DFT results

TiRh2Al3 (No. 123), (001) in-plane biaxial strain of -0.75% by AM05 => electronic density of states near the Fermi level (within about 0.2 eV) 0.415 states/eV per atom, strain energy per atom 1.041 meV/atom, mean biaxial stress (tension positive) -1.462 GPa
Hf2TiCN2 (No. 139) by optB88-vdW => electronic density of states near the Fermi level (within about 0.2 eV) 0.272 states/eV per atom
ZrTaNb2Ge2 (No. 99) by r2SCAN meta-GGA => electronic density of states near the Fermi level (within about 0.2 eV) 0.381 states/eV per atom
PdCuIn2 (No. 225) by HSE06 hybrid DFT => electronic density of states near the Fermi level (within about 0.2 eV) 0.177 states/eV per atom, ⟨vF⟩ 15.50 10⁵ m/s, Voigt–Reuss–Hill shear modulus 26.74 GPa, Young's modulus E in the Hill approximation 73.95 GPa, single-crystal elastic constant C11 118.3 GPa, single-crystal elastic constant C12 98.72 GPa
TiMo4Al3 (No. 139), lattice fixed to that of TiCu4Al3 by GGA-PBEsol => electronic density of states near the Fermi level (within about 0.2 eV) 1.045 states/eV per atom
RhSn2 (No. 225) by vdW-DF-cx => electronic density of states near the Fermi level (within about 0.2 eV) 0.393 states/eV per atom, ⟨vF⟩ 8.345 10⁵ m/s
SnSTe (No. 164) by rVV10 => electronic density of states near the Fermi level (within about 0.2 eV) 0.417 states/eV per atom
Hf5Ga2C3 (R-3m), at 12 GPa by r2SCAN+SOC => electronic density of states near the Fermi level (within about 0.2 eV) 0.216 states/eV per atom